Computed values

| Crystal | Symmetry | System | Theory | Remark | Effective formation energy at 300 °C in the stoichiometric crystal [eV] | Effective defect formation energy E_f,eff from the local Arrhenius slope of concentration at 300 °C, off-stoichiometric with 0.2 at.% excess Al [eV] | Effective defect formation energy E_f,eff from the local Arrhenius slope of concentration at 300 °C, off-stoichiometric with 0.2 at.% excess Ti [eV] |
|---|---|---|---|---|---|---|---|
| titanium trialuminide | I4/mmm | titanium antisite on the aluminum site paired with aluminum interstitial, minimum-energy arrangement from the configurations searched, D022-type crystal | PBEsol + dilute-defect thermodynamics | not checked against measurements | 3.57 | 4.52 | 2.61 |